DFT results

compound & case & functional & remark & effective coordination number of Zr & largest displacement of Zr from its ideal site [Å] & mean bond length of Si [Å] & shortest bond of Si [Å] & effective coordination number of Si & largest displacement of Si from its ideal site [Å] \\
\hline
Si-alloyed SrZrO3 perovskite with 1 Si on the Zr sublattice per 8 formula units & space group R-3, zero stress & r2SCAN+rVV10 & not checked against measurements & 5.9 & 0.00 & 1.866 & 1.866 & 6 & 0.00 \\